Calculated properties

PBEsol gives Zn substituting for Fe in KFe2As2 (I4/mmm) (1 in 10) an electronic density of states near the Fermi level (within about 0.4 eV) of 0.677 states/eV per atom, a near-E_F spin polarization of -24.27 %, a net spin magnetic moment per cell of 2.8 Bohr magnetons and a maximum spin magnetic moment on a single atom of 1.662 Bohr magnetons.
PBE gives the Si_Co^{×} defect in Co2NiSi6 (P-3m1) (36-atom supercell) an electronic density of states near the Fermi level (within about 0.4 eV) of 0.222 states/eV per atom.
r²SCAN predicts that Zr4GeSb7 (Pm) has an electronic density of states near the Fermi level (within about 0.4 eV) of 0.269 states/eV per atom.
r²SCAN gives the Pd_Cu^{×} defect (site 1 of 3) in PdAu4Cu3Sn4 (C2/m) (36-atom supercell) an electronic density of states near the Fermi level (within about 0.4 eV) of 0.333 states/eV per atom.
rVV10 predicts that a neutral Te interstitial in NbMoTe4 (P-6m2) (24-atom cell) has an electronic density of states near the Fermi level (within about 0.4 eV) of 0.354 states/eV per atom.
r²SCAN+rVV10 predicts that TiTa3Nb2N6 (Pm) has an electronic density of states near the Fermi level (within about 0.4 eV) of 0.275 states/eV per atom.
PBEsol predicts that the O_i^{×} defect in RuO2 (P42/mnm) (24-atom supercell) has an electronic density of states near the Fermi level (within about 0.4 eV) of 0.619 states/eV per atom.
r²SCAN+rVV10 predicts that TiSSe (P3m1) has an electronic density of states near the Fermi level (within about 0.4 eV) of 0.210 states/eV per atom.
PBEsol gives the V_Sb^{×} defect in cuprostibite (Cu2Sb) (24-atom supercell) an electronic density of states near the Fermi level (within about 0.4 eV) of 0.311 states/eV per atom.
LDA gives ZrPt2Se6 (P-3m1) an electronic density of states near the Fermi level (within about 0.4 eV) of 0.179 states/eV per atom.
r²SCAN predicts that A15 V3Ir has an electronic density of states near the Fermi level (within about 0.4 eV) of 0.720 states/eV per atom.
r²SCAN+rVV10 gives the V_Al^{×} defect (next to 10 Al and 2 Mo) in MoAl5 (R-3c) (48-atom supercell) an electronic density of states near the Fermi level (within about 0.4 eV) of 0.192 states/eV per atom.
r²SCAN predicts that HfZr3CN3 (Pmmm) has an electronic density of states near the Fermi level (within about 0.4 eV) of 0.281 states/eV per atom.
r²SCAN predicts that a neutral C vacancy in Hf2ZrCN2 (P-3m1) (24-atom cell) has an electronic density of states near the Fermi level (within about 0.4 eV) of 0.279 states/eV per atom.
PBEsol gives the Au_Ir defect in A15 Mo3Ir (on 1 of 8 sublattice sites) an electronic density of states near the Fermi level (within about 0.4 eV) of 1.051 states/eV per atom.
r²SCAN predicts that the V_Ge^{×} defect in Hf3Ge2 (P4/mbm) (30-atom supercell) has an electronic density of states near the Fermi level (within about 0.4 eV) of 0.650 states/eV per atom.
r²SCAN predicts that SrCuP (P63/mmc) has an electronic density of states near the Fermi level (within about 0.4 eV) of 0.096 states/eV per atom.
r²SCAN gives Sr2MgReO6 (Fm-3m) (remark: doubtful) an electronic density of states near the Fermi level (within about 0.4 eV) of 0.276 states/eV per atom and a near-E_F spin polarization of 89.46 %.
PBE predicts that TiNiSi2 (P4/mmm) has an electronic density of states near the Fermi level (within about 0.4 eV) of 0.527 states/eV per atom.
GFN1-xTB (tight binding) predicts that Ge2C3Si3 (P3m1) has an electronic density of states near the Fermi level (within about 0.4 eV) of 0.160 states/eV per atom.
PBE predicts that Pd12Zr2GeSi3 (P-6) has an electronic density of states near the Fermi level (within about 0.4 eV) of 0.372 states/eV per atom.
r²SCAN+D3(BJ) gives the Zr_Hf defect in HfSiTe (P4/nmm) (dopant: Zr, 25%) an electronic density of states near the Fermi level (within about 0.4 eV) of 0.212 states/eV per atom.
LDA gives a neutral C vacancy (next to 1 Mo and 3 Si) in HfMoSi2C4 (P3m1) (32-atom cell) (remark: doubtful) an electronic density of states near the Fermi level (within about 0.4 eV) of 0.237 states/eV per atom.
optB86b-vdW gives the S_N defect (next to 2 Hf, 1 Ti and 3 Zr) in HfZr2TiN4 (P2/m) (dopant: S, 6.25%) an electronic density of states near the Fermi level (within about 0.4 eV) of 0.382 states/eV per atom.
r²SCAN gives Hf3TaSe7Te (P3m1) an electronic density of states near the Fermi level (within about 0.4 eV) of 0.257 states/eV per atom.
PBEsol gives the Au_Pt defect in PtCuAl2 (P4mm) (on 1 of 8 sublattice sites) an electronic density of states near the Fermi level (within about 0.4 eV) of 0.329 states/eV per atom.
WC gives the Ga_Ge defect (next to 3 Ge and 1 Sn) in ordered Sn0.25Ge0.75 (P63mc) (dopant: Ga, 4.17%) an electronic density of states near the Fermi level (within about 0.4 eV) of 0.132 states/eV per atom.
PBE predicts that the V_Se^{×} defect (next to 3 Ta) in TaMoSe4 (P-6m2) (24-atom supercell) has an electronic density of states near the Fermi level (within about 0.4 eV) of 0.221 states/eV per atom.
optB88-vdW predicts that CuAu3Ag2Sn2 (Pn-3m) has an electronic density of states near the Fermi level (within about 0.4 eV) of 0.236 states/eV per atom.
r²SCAN gives ThRhAl (P31m) an electronic density of states near the Fermi level (within about 0.4 eV) of 0.612 states/eV per atom.
r²SCAN+rVV10 predicts that Sb substituting for Se (site 7 of 7) in Nb2W2SSe7 (Pm) (14.3% Sb) has an electronic density of states near the Fermi level (within about 0.4 eV) of 0.336 states/eV per atom.
PBEsol gives Ir4Pt2NiPdSi8 (Cm) an electronic density of states near the Fermi level (within about 0.4 eV) of 0.215 states/eV per atom and a ΔE_mix vs. Pm Ir2PtPdSi4 and Pm Ir2PtNiSi4 of 0.924 meV atom⁻¹.